Calculated properties

Compound, Case, Functional, Remark, Result
non-crystalline HfO₂ carrying 6.7 OH per nm² of surface, "surface O atom (bonded to Hf, and to Hf of the adsorbate; 0.3 Å below the adsorbate-free surface's top heavy atom) beside the adsorbed product of the step O-H* + O-HfCl3* → (O)2HfCl2* + HCl (earlier: HfCl4 binds at O-H and loses Cl as HCl), surface concentration Γ = 0.84 nm⁻²", r2SCAN on r2SCAN+rVV10 geometries, "one small patch, and a learned potential made the glass; the product may have lower forms", "atoms-in-molecules (AIM) charge on O in the ground state -1.19 e; Bader charge on core-ionised O, counting the hole's positive charge -0.71 e"
rhombohedral perovskite LaAlO₃, "Sc substituting for Al (Sc_Al), defect charge of 0", r²SCAN, -, "⟨q_Bader⟩ over 6 O atoms at 2.0 Å from the defect centre -1.47 e; ⟨q_Bader⟩ over 8 La atoms at 3.3 Å from the defect centre 2.14 e; ⟨q_Bader⟩ over 6 Al atoms at 3.8 Å from the defect centre 2.52 e; Q_O (Bader, single atom at r = 4.4 Å from the defect centre) -1.55 e"